Computed values

With DD-PBE0 on HSE06 geometries, we obtain for Hf-site Sc adjacent to Hf-site Sc in ordered Hf0.5Zr0.5O2 [Pc] (polar orthorhombic phase, Hf and Zr in alternate (001) planes, charge -1, spin 1/2, about C1 symmetry, nucleus: O with 2 Sc at 2.15 to 2.25 Å and 1 Zr at 2.25 Å, with the most spin) (remark: this charge is never the stable one) an a_iso(¹⁷O) of -41.9 MHz, a uniaxial hyperfine constant b of the oxygen-17 nucleus (A∥ = a + 2b) of -121 MHz, a ¹⁷O quadrupole coupling constant of -14.1 MHz and a N↑ − N↓ in the atom's Voronoi cell of 0.817 electrons.
Calculations on Hf-site Sr in monoclinic HfO2 [P21/c] (charge -1, spin 1/2, about C1 symmetry, nucleus: O with 2 Hf at 2.02 to 2.09 Å, 1 O at 2.09 Å and 1 Sr at 2.38 Å, with the most spin) with PBEsol on HSE06 geometries (remark: this charge is never the stable one) yield an a_iso(¹⁷O) of -35.1 MHz, a uniaxial hyperfine constant b of the oxygen-17 nucleus (A∥ = a + 2b) of -76.1 MHz, a ¹⁷O quadrupole coupling constant of -7.23 MHz and a N↑ − N↓ in the atom's Voronoi cell of 0.481 electrons.
With r2SCAN on HSE06 geometries, we obtain for Al-site Y adjacent to a native O interstitial in corundum (Al2O3) (charge +1, spin 1/2, about C1 symmetry, nucleus: O with 3 Al at 1.85 to 1.98 Å and 1 Y at 2.31 Å, 3.34 Å from the atom with the most spin) (remark: in a test radical the isotropic part was over 25% off the all-electron value) an a_iso(¹⁷O) of -15.8 MHz and a uniaxial hyperfine constant b of the oxygen-17 nucleus (A∥ = a + 2b) of -10.6 MHz.
With r2SCAN on HSE06 geometries, we obtain for O-site C adjacent to Zr-site Ge in m-ZrO2 (charge -1, spin 1/2, on the O site with 4 Zr at a mean 2.21 Å, about C1 symmetry, nucleus: O with 3 Zr at 2.05 to 2.17 Å, 3.09 Å from the atom with the most spin) (remark: this charge is never the stable one; in a test radical the isotropic part was over 25% off the all-electron value) an a_iso(¹⁷O) of -7.81 MHz and a uniaxial hyperfine constant b of the oxygen-17 nucleus (A∥ = a + 2b) of -3.59 MHz.
With PBEsol on HSE06 geometries, we obtain for Ti-site Ni in rutile TiO2 (charge +2, spin 1, about Cs symmetry, nucleus: O with 1 Ni at 1.87 Å and 2 Ti at 1.92 to 2.09 Å, 2.62 Å from the atom with the most spin) (remark: a lower, rearranged state exists; the ground state is unsure; not a gapped ground state in this method) an a_iso(¹⁷O) of -2.17 MHz, a uniaxial hyperfine constant b of the oxygen-17 nucleus (A∥ = a + 2b) of -0.68 MHz, a ¹⁷O quadrupole coupling constant of -7.00 MHz and a N↑ − N↓ in the atom's Voronoi cell of 0.027 electrons.
With r2SCAN on HSE06 geometries, we obtain for Ti-site Pt in antiferrodistortive TiSrO3 (charge +1, spin 1/2, about C1 symmetry, nucleus: O with 1 Pt at 1.93 Å, 1 Ti at 2.07 Å and 3 Sr at 2.64 to 2.78 Å, 1.93 Å from the atom with the most spin) (remark: some of the distortion may be the host's own; in a test radical the isotropic part was over 25% off the all-electron value) an a_iso(¹⁷O) of -15.1 MHz and a uniaxial hyperfine constant b of the oxygen-17 nucleus (A∥ = a + 2b) of -21.3 MHz.
With PBEsol on HSE06 geometries, we obtain for F on O's site next to a vacancy of Hf in HfSiO4 [I41/amd] (charge 0, spin 1/2, about C1 symmetry, nucleus: O with 1 Si at 1.69 Å and 1 Hf at 2.39 Å, with the most spin) (remark: this charge is never the stable one) an a_iso(¹⁷O) of -17.2 MHz, a uniaxial hyperfine constant b of the oxygen-17 nucleus (A∥ = a + 2b) of -91.6 MHz, a ¹⁷O quadrupole coupling constant of -9.40 MHz and a N↑ − N↓ in the atom's Voronoi cell of 0.631 electrons.
With r2SCAN on HSE06 geometries, we obtain for Zn-site Rh in wurtzite ZnO (charge +1, spin 1, about C3v symmetry, nucleus: O with 3 Zn at 1.97 to 2.01 Å and 1 Rh at 2.04 Å, 2.04 Å from the atom with the most spin, mean of 3 alike) (remark: in a test radical the isotropic part was over 25% off the all-electron value) an a_iso(¹⁷O) of -33.3 MHz and a uniaxial hyperfine constant b of the oxygen-17 nucleus (A∥ = a + 2b) of -7.18 MHz.
Calculations on Ge-site Cu in rutile GeO2 [P42/mnm] (charge -2, spin 1/2, about C2h symmetry, nucleus: O with 2 Ge at 1.82 to 1.83 Å and 1 Cu at 1.95 Å, 1.95 Å from the atom with the most spin, mean of 2 alike) with PBEsol on HSE06 geometries yield an a_iso(¹⁷O) of -56.3 MHz, a uniaxial hyperfine constant b of the oxygen-17 nucleus (A∥ = a + 2b) of -15.6 MHz, a ¹⁷O quadrupole coupling constant of 7.62 MHz and a N↑ − N↓ in the atom's Voronoi cell of 0.092 electrons.
With DD-PBE0 on HSE06 geometries, we obtain for O-site N adjacent to a missing O atom in cubic Y2O3 [Ia-3] (charge +2, spin 1/2, about C1 symmetry, nucleus: O with 4 Y at 2.24 to 2.34 Å, 3.23 Å from the atom with the most spin) an a_iso(¹⁷O) of -1.73 MHz, a uniaxial hyperfine constant b of the oxygen-17 nucleus (A∥ = a + 2b) of -1.64 MHz, a ¹⁷O quadrupole coupling constant of -0.62 MHz and a N↑ − N↓ in the atom's Voronoi cell of 0.009 electrons.
With r2SCAN on HSE06 geometries, we obtain for O-site N adjacent to Li in an interstitial position in low quartz (SiO2) (charge -1, spin 1/2, about C1 symmetry, nucleus: O with 2 Si at 1.61 to 1.63 Å, 3.29 Å from the atom with the most spin) (remark: this charge is never the stable one; in a test radical the isotropic part was over 25% off the all-electron value) an a_iso(¹⁷O) of -18.6 MHz and a uniaxial hyperfine constant b of the oxygen-17 nucleus (A∥ = a + 2b) of -2.41 MHz.
Calculations on La-site Fe in hexagonal La2O3 [P-3m1] (charge 0, spin 5/2, about C3v symmetry, nucleus: O with 5 La at 2.41 to 2.82 Å, 3.53 Å from the atom with the most spin, mean of 3 alike) with PBEsol on HSE06 geometries yield an a_iso(¹⁷O) of -0.16 MHz, a uniaxial hyperfine constant b of the oxygen-17 nucleus (A∥ = a + 2b) of -0.32 MHz, a ¹⁷O quadrupole coupling constant of 1.32 MHz and a N↑ − N↓ in the atom's Voronoi cell of 0.005 electrons.